Calculated properties

1. W (110), bare, reaction Mo(cht)(CO)3 → C10H7MoO3* + H* (by C-H scission; Mo(cht)(CO)3 = tricarbonyl(cycloheptatriene)molybdenum) at a full inhibitor layer of ethanol (bound by EtOH → C2H5O* + ½ H2; 6.7 per nm²), less one molecule per cell,, supercell area of 1.48 nm²: r2SCAN+rVV10 (remark: an unconfirmed saddle; the inhibitors move aside, over an unknown barrier; the reference layer relaxed to a lower form) r‡(C–H) for the reacting atoms 1.54 angstrom, r‡(H–W) for the reacting atoms 1.82 angstrom, r‡(C–W) for the reacting atoms 2.20 angstrom
2. Cu (111), bare, reaction Ru(EtCp)(NC4H4) → C11H12NRu* + H* (by C-H scission; Ru(EtCp)(NC4H4) = (ethylcyclopentadienyl)(pyrrolyl)ruthenium) at a full inhibitor layer of aniline (bound by aniline → C6H6N* + ½ H2; 5.4 per nm²), less one molecule per cell,, supercell area of 1.48 nm²: r2SCAN+rVV10 r‡(C–H) for the reacting atoms 1.66 angstrom, r‡(H–Cu) for the reacting atoms 2.24 angstrom, r‡(C–Cu) for the reacting atoms 2.88 angstrom
3. Ru (0001), bare, reaction CoCp2 → C10H9Co* + H* (by C-H scission; CoCp2 = bis(cyclopentadienyl)cobalt) at a full inhibitor layer of aniline (bound by aniline → C6H6N* + ½ H2; 1.9 per nm²), less one molecule per cell,, supercell area of 1.57 nm²: r2SCAN+rVV10 r‡(C–H) for the reacting atoms 1.45 angstrom, r‡(H–Ru) for the reacting atoms 1.67 angstrom, r‡(C–Ru) for the reacting atoms 2.07 angstrom
4. bare Ir(111), reaction Ru(EtCp)2 → C14H17Ru* + H* (by C-H scission; Ru(EtCp)2 = bis(ethylcyclopentadienyl)ruthenium) at a full inhibitor layer of (dimethylamino)trimethylsilane (bound by SiMe3(NMe2) → SiC5H14N* + ½ H2; 1.9 per nm²), 1.59 nm² cell: r2SCAN+rVV10 r‡(C–H) for the reacting atoms 1.55 angstrom, r‡(H–Ir) for the reacting atoms 1.59 angstrom, r‡(C–Ir) for the reacting atoms 2.27 angstrom
5. Co (0001), bare, reaction Ru(tmm)(CO)3 → C7H5O3Ru* + H* (by C-H scission; Ru(tmm)(CO)3 = tricarbonyl(trimethylenemethane)ruthenium) at a full inhibitor layer of trimethoxy(propyl)silane (bound by Si(nPr)(OMe)3 → SiC6H15O3* + ½ H2; 1.4 per nm²), supercell area of 1.47 nm²: r2SCAN+rVV10 (remark: the inhibitors move aside, over an unknown barrier) r‡(C–H) for the reacting atoms 1.69 angstrom, r‡(H–Co) for the reacting atoms 1.52 angstrom, r‡(C–Co) for the reacting atoms 1.92 angstrom
6. Rh (111), bare, reaction Ru(EtCp)2 → C14H17Ru* + H* (by C-H scission; Ru(EtCp)2 = bis(ethylcyclopentadienyl)ruthenium) at a full inhibitor layer of butanethiol (bound by BuSH → C4H9S* + ½ H2; 7.0 per nm²), less one molecule per cell,, supercell area of 0.99 nm²: r2SCAN+rVV10 (remark: r2SCAN+rVV10's magnetism here may be an artefact; the reference layer relaxed to a lower form) r‡(C–H) for the reacting atoms 1.65 angstrom, r‡(H–Rh) for the reacting atoms 1.62 angstrom, r‡(C–Rh) for the reacting atoms 2.28 angstrom